PBEsol predicts that Na2AuCoO4 (sodium gold cobalt oxide) [Pm] (biaxially strained by -2% in the (100) plane) has a longest distance from Na to its first shell of neighbours of 2.552 Å and a strain normal to the (100) plane of 0.447 %.